According to PET-OMat-S (machine-learned potential), Ti5MoN6 in P-62m has a bulk elastic modulus of 279 GPa.